Ti₄Cu₃ [P6/mmm]
functional: r²SCAN
maximum local magnetic moment: 0.23 Bohr magnetons
μ0M: 0.00 T
unsigned degree of spin polarisation at EF: 0.0 %
FM stabilisation energy against the most favourable competing order: -1 meV per magnetic atom

Hf₂Nb₃H [I4̄m2]
functional: r²SCAN
atomic volume: 16.9 Å³ per atom

CaSiB [P6̄m2]
functional: r²SCAN
atomic volume: 15.9 Å³ per atom

AgAu2Br3 [Cmme]
functional: vdW-DF-cx
density ρ: 7.75 g cm⁻³
E_compound − E_competing phases: 35 meV per atom

Rb2AsP2 [Fmmm]
functional: r²SCAN
effective hole mass mh* along the direction of largest mass: 1.667 m_0
energy separation between the highest and second-highest valence bands at the VBM k-point: 1.07 eV
n-type Nv*K*: 2.0

BiSbF₆ [R3]
functional: r2SCAN+rVV10
enthalpy of formation: -2.53 eV per atom

RbCu4SeS2 [Cmcm]
functional: r2SCAN+rVV10
density ρ: 5.04 g cm⁻³
E_coh: 3.73 eV per atom
density of states at the Fermi energy: 0.297 per eV per atom

TmPt₄Al [I4/mmm]
functional: r²SCAN
density ρ: 16.95 g cm⁻³
E_compound − E_competing phases: -7 meV per atom
density of states at the Fermi energy: 0.25 per eV per atom

Y₂O₂Se [P3̄m1]
functional: r²SCAN
minimum direct band gap in r2SCAN (starting point of the model): 2.93 eV

Nd₃AlN [Pm3̄m]
functional: PBEsol, Reuss's bound at 300 K
Reuss lower bound on the bulk modulus at T = 300 K from GGA-PBEsol: 80.2 GPa

Hf₂ZrTiH₄ [Cmmm]
functional: r²SCAN
frequency of the highest optical mode at q = 0 neglecting LO–TO splitting: 1368 cm-1
wavenumber of the softest optical phonon: 93 cm-1
in-phase vibration frequency of H and its periodic replicas: 1277 cm-1

PdP4S5 [Cm]
functional: r2SCAN+rVV10
enthalpy of formation: -0.22 eV per atom

Ti2SnO5 [Pmmn]
functional: r²SCAN
energy separation between the highest and second-highest valence bands at the VBM k-point: 0.25 eV
minimum CB to CB+1 separation ΔE_min around the CBM: 0.40 eV
closest approach in energy of the top valence band to the next lower band around the VBM: 0.00 eV

NaGaTeS [Cc]
functional: r2SCAN+rVV10
density ρ: 3.98 g cm⁻³
E_compound − E_competing phases: 46 meV per atom
E_coh: 3.31 eV per atom

D024 TiPt₃
functional: r²SCAN
magnetic moment: 0.00 μB/atom

TaMo [P4/nmm]
functional: r²SCAN
atomic volume: 16.7 Å³ per atom

LiSrCuI4 [Pnma]
functional: r2SCAN+rVV10
enthalpy of formation: -1.21 eV per atom

KGdIrH₆ [F4̄3m]
functional: r²SCAN
atomic volume: 11.4 Å³ per atom

Sc₂ZrO₅ [Cmcm]
functional: r²SCAN
density ρ: 4.01 g cm⁻³
E_compound − E_competing phases: 20 meV per atom
E_coh: 7.29 eV per atom

Li2BaGeSe4 [I-42m]
functional: r²SCAN
hydrostatic charge constant (dh): 0.0 pC/N
maximum shear-mode piezoelectric charge coefficient: 10.1 pC/N
maximum thickness-shear electromechanical coupling coefficient k²: 1.0 %

CaZrNI₃ [P2₁/c]
functional: HSE
calculated smallest valence-to-conduction band separation at the same k-point: 2.33 eV
calculated SOC-corrected band gap: 2.13 eV

InGa₃Se₄ [Pm]
functional: HSE
calculated energy band gap: 1.63 eV

Sc2Se3 [P3m1]
functional: r²SCAN
enthalpy of formation: -1.93 eV per atom

Hg3As4O12 [P-31m]
functional: r2SCAN, averaged at 300 K
⟨mh*⟩: 1.14 m_0